First-principles data

## an O vacancy with added 2 H near the interface of orthorhombic Hf0.5Zr0.5O2(100) on amorphous SiO2, 0.3 Å into the orthorhombic Hf0.5Zr0.5O2 from interface 1
hybrid DFT (HSE06) results
remark: one site in one model; not checked against measurements
binding energy (positive if bound) relative to 2 separate atoms of interstitial H 2.8 Å into the amorphous SiO2 (Fermi level at the CBM of orthorhombic Hf0.5Zr0.5O2): -1.08 eV

## melt-quenched amorphous InGaZnO₄ (quench rate 270 K/ps), nearest metal to an H on metal at an O vacancy holding two H (charge 0)
DFT (r2SCAN) results
remark: such values missed their lab check; a learned potential made the glass; some sites include a lasting rearrangement of the glass
maximum absolute ⁷¹Ga quadrupolar coupling constant C_Q among 8 sites where that atom is Ga: 40.6 MHz
1σ spread in the absolute ⁷¹Ga quadrupole coupling constant C_Q across 8 sites where the atom is Ga: 11.6 MHz

## O interstitial in amorphous Ga-Zn-O (Ga:Zn = 2:1), at a site where it rests at charge 0 as a peroxide ion, with O bonded to Ga at 2.06 Å, Ga at 2.22 Å, and O bonded to Ga at 1.95 Å, Ga at 2.08 Å
hybrid DFT (HSE06) results
remark: a learned potential made the glass; not checked against measurements, and a related check on crystals missed; a single hole may be bound too weakly; one site in one model
charge-state transition level (-/0) under the CBM: 1.24 eV
charge-state transition level (2-/-) under the CBM: 1.57 eV
charge-state transition level (-/0) referenced to the VBM: 1.65 eV
charge-state transition level (2-/-) referenced to the VBM: 1.32 eV

## w-ZnO(101̄0) (wurtzite) following HF adsorption on the clean surface to θ = 0.7 nm⁻², 1.34 nm² cell
r²SCAN+rVV10 results
remark: from a provisional projection
average ICOHP of the H-O bonds for added H coordinated to 1 O: -9.34 eV
mean ICOBI per H–O bond, added H with 1 O neighbors: 0.80

## a-In-Ga-O (cation ratio In:Ga = 1:5), O atom (bonded to 3 Ga; 2.84 Å from the defect) at an O vacancy holding one H (charge +1; as H on metal; the missing O was bonded to 1 In and 2 Ga; nearest metals Ga at 1.8 Å, In at 2.2 Å, Ga at 2.3 Å, Ga at 3.4 Å and Ga at 3.7 Å)
DFT (r2SCAN) results
remark: not checked against measurements; a learned potential made the glass; without the cell's charged background, about 0.2 eV higher per unit of positive charge; with the core hole its sign may differ
initial-state O 1s core-level shift (CLS) from the mean O binding energy in the defect-free film: 0.52 eV
ΔEB(O 1s, initial state) with respect to the same site in the defect-free cell: 0.10 eV

## p(2×1)-O/Mo(110) (0.5 ML, threefold hollow), surface Mo atom (bonded to 2 O and 10 Mo, and to O and C of the adsorbate; 0.9 Å below the adsorbate-free surface's top heavy atom) beside intact adsorbed CO2, coverage 0.89 per nm²
PBEsol ΔSCF on r²SCAN+rVV10 geometries results
BE(Mo 3d5/2) relative to the Fermi edge with single-line experimental calibration: 228.46 eV
Mo 3d5/2 relative binding energy (substrate line set to zero): 0.57 eV

## pristine (101) facet of anatase TiO₂, Hf atom (in Cl2Hf; bonded to 2 Cl, and to 4 O of the surface) of the adsorbed product of the step HfCl3* → HfCl2* + Cl* (earlier: HfCl4 dissociates at its bond to Cl), coverage 0.86 per nm²
HSE06 ΔSCF on r²SCAN+rVV10 geometries results
remark: its lab check passed, but had no case like this; its calibration, in a metal, may not carry over; the product may have lower forms; less sure for a transition metal in a compound
Hf 4f7/2 core-level binding energy (CLBE, from the surface's pre-adsorption vacuum level, aligned to one measured peak): 22.28 eV

## AlH₂(PH₃)⁺ formation from gas-phase AlH₃(PH₃) (e⁻ + AlH₃(PH₃) → AlH₂(PH₃)⁺ + H + 2e⁻)
CCSD(T)//ωB97X-D3(BJ) results
remark: not checked against measurements
reaction threshold energy from thermochemistry at 0 K: 9.47 eV

## amorphous In₂O₃ (a-In₂O₃), In atom (bonded to 6 O; 3.94 Å from the defect) at an O vacancy holding one H (charge -1; as H on metal; the missing O was bonded to 3 In; nearest metals In at 2.1 Å, In at 2.4 Å, In at 2.5 Å, In at 3.2 Å and In at 3.6 Å)
DFT (r2SCAN) results
remark: not checked against measurements; a learned potential made the glass; it may ionize in a larger cell; metals trap two of the electrons, and in HSE06 such forms are almost never as stable as charge +1; includes a lasting rearrangement of the glass; without the cell's charged background, about 0.2 eV higher per unit of positive charge; with the core hole its sign may differ
initial-state In 1s core-level shift (CLS) from the mean In binding energy in the defect-free film: -0.02 eV
ΔEB(In 1s, initial state) with respect to the same site in the defect-free cell: -0.12 eV

## non-crystalline Ta₂O₅, reaction Ta-O + HF → Ta-F + H-O of one molecule with one Ta-O bond, at one 2.01 Å bond picked for a low transition state, with the attacked Ta bonded to 5 O, and the leaving O to 3 Ta at angles of 100° and 141° to the bond
PBE0-D3(BJ) on r²SCAN+rVV10 geometries results
remark: the same calculation in r2SCAN+rVV10 missed its lab check on reaction energies; a learned potential made the glass; the search is unsure in glasses with a metal; the attacked bond doesn't fully break
energy change on reaction, starting from the free gas and the gas-free glass (negative when favoured): -0.46 eV

## elementary step SiH₃F* + * → SiH₃* + F* on tetragonal MoSi₂(112) with Si termination
r²SCAN+rVV10//rev-vdW-DF2 results
remark: not checked against measurements
reaction energy E_rxn, non-interacting separate adsorbates: -1.27 eV

## hydroxylated monoclinic-phase ZrO₂ (1̄11), bridging OH site density 4.5 per nm², reaction O-H* + (O)2Zr(C5H5)(NMe2)* → (O)3Zr(C5H5)* + HNMe2 (later ligand exchange; following O-H* + ZrCp(NMe2)3 → O-Zr(C5H5)(NMe2)2* + HNMe2 and then O-H* + O-Zr(C5H5)(NMe2)2* → (O)2Zr(C5H5)(NMe2)* + HNMe2; the grafted Zr is bonded to three O of the surface), 1.33 nm² cell
rev-vdW-DF2//r²SCAN+rVV10 results
remark: not checked against measurements
reaction energy ΔEr to the isolated products: 1.23 eV
E_rxn, adsorbed final state, no desorption: 0.33 eV
desorption energy of the gaseous product: 0.90 eV

## Σ25 (430)[001] symmetric tilt grain boundary in bcc W
LAK + Landauer transport results
remark: the same calculation in r2SCAN missed its lab check
ASR (area-specific resistance): 1.35 fΩ m²
average reflection probability R: 49.1 %
Landauer conductance per unit cross-sectional area: 0.3638 ×10¹⁵ S/m²

## germanium-doped ZrO₂ in the polar Pca2_1 phase, Ge on 9.38% of cation sites, stress-free, one quasi-random Zr29Ge3O64 cell, lowest unconstrained path found for polarization reversal in 32 formula units
DFT (r2SCAN) results
remark: not checked against measurements; the polar phase is strongly distorted; the path passes a structure below both polar states
ferroelectric switching barrier: 0.5 meV per formula unit

## H interstitial near the interface between HfO₂/SiO₂ and Si₀.₇₅Ge₀.₂₅(001) strained to Si, 1.0 Å into the Si0.75Ge0.25 from interface 1, the upper (001) face of Si0.75Ge0.25 against SiO2, bonded to 2 Si at charge +1, bonded to 1 Si at charge -1, Fermi level at the VBM of Si0.75Ge0.25, against H2 molecules
HISS results
remark: one site in one model; probably a metastable form; not checked against measurements
formation energy of the 0 charge state: 1.72 eV

## SiF on Rh(211), 1.07 nm² cell
rev-vdW-DF2 results
remark: the surface itself rearranges; at best metastable in rev-vdW-DF2; a forced packing, past saturation
average formation energy ΔE_form per adsorbed species at 13.1 adsorbates/nm², with gaseous HF, SiH₄ and H₂ as references: -2.63 eV